Si5C (P3m1, no. 156), ε_biax = +0.8% in the (0001) plane | MACE-MPA-0 (machine-learned potential) | V/N: 17 Å^3/atom
Ti2PdAg (P4/mmm, no. 123) | r²SCAN | average Fermi velocity: 3.200 10⁵ m/s
Al4P3As (Amm2) | GFN1-xTB (tight binding) | V/N: 21 Å^3/atom
SnSi6C (P3m1) | r²SCAN | formation energy: 0.4 eV/atom
Cd2MgSTe2 (I-4m2, no. 119) | rSCAN | formation energy: -0.8 eV/atom
TiPtHg (P4/nmm, no. 129) | LDA | formation energy: -0.5 eV/atom
AlCoMoNi (Pmmm) | GGA-PBEsol (remark: without LO-TO splitting) | maximum zone-center phonon frequency (no LO-TO splitting): 382 1/cm
PbZn4Te2Se3 (Cm, no. 8) | PET-MAD-S 1.6 (machine-learned potential) | formation energy: -0.6 eV/atom
Ti3InC2 (P63/mmc) | r²SCAN | formation energy: -0.9 eV/atom
silver oxide (P4_2/mnm, no. 136) | HSE06 | highest Γ-point phonon frequency of the simulation cell: 417.4 1/cm
Sr3BSbO3 (P6_3/mmc, no. 194) | PET-OMat-S (machine-learned potential) | C44: 28.21 GPa | Poisson's ratio (Voigt–Reuss–Hill average): 0.240 | polycrystalline longitudinal sound velocity: 4.758 km/s | polycrystalline shear wave velocity: 2.783 km/s | elastic Debye temperature θD: 329.6 K
La4SnGe3 (Cm, no. 8), ε_biax = -1% in the (010) plane | GGA-PBEsol | average DOS within approximately ±0.2 eV of the Fermi level: 0.887 states/eV per atom | total energy per atom referenced to zero strain: 2.545 meV atom⁻¹ | half-trace of the in-plane stress tensor (compression negative): -1.409 GPa
BaCN2 (R-3m) | GGA-PBEsol | V/N: 20 Å^3/atom
SrMgMnPt2 (I-4m2) | r²SCAN (remark: not the ground state) | average DOS within approximately ±0.2 eV of the Fermi level: 0.354 states/eV per atom | spin polarisation in the vicinity of the Fermi level: -22.09 % | max. atomic spin moment ms: 4.223 μB
VMnAl2 (F-43m, no. 216) | r²SCAN | V/N: 13 Å^3/atom
YAg2Zn2 (I4/mmm, no. 139) | HSE06 | softest optical mode frequency at q = 0 (negative if unstable): 89.04 1/cm
MgAl2SeS3 (Cm, no. 8) | r²SCAN+D3(BJ)-ATM | highest Γ-point phonon frequency of the simulation cell: 480.7 1/cm | MgAl2Se4–MgAl2S4 mixing energy (P-42m endmembers as reference): 3.921 meV atom⁻¹
IrPd (P4/mmm, no. 123) | GGA-PBEsol | elastic Debye temperature θD: 378.1 K
Zr2ZnSi2 (C2/c, no. 15) | GGA-PBEsol (remark: without LO-TO splitting) | maximum zone-center phonon frequency (no LO-TO splitting): 401 1/cm
Ba4PBiO (I4mm) | GGA-PBEsol | softest optical mode frequency at q = 0 (negative if unstable): 22.71 1/cm
BaSrMoWO8 (I-4m2) | LDA+U | V/N: 17 Å^3/atom
discandium carbide (P-3m1, no. 164) | HSE06+D3(BJ) | average DOS within approximately ±0.2 eV of the Fermi level: 0.481 states/eV per atom | average Fermi velocity: 2.765 10⁵ m/s
AlB2N3 (P3m1, no. 156), external pressure of 10 GPa | r²SCAN | dilatation ΔV/V: -3.153 %
Ca2N2H (C2/c, no. 15) | GGA-PBEsol | formation energy: -0.7 eV/atom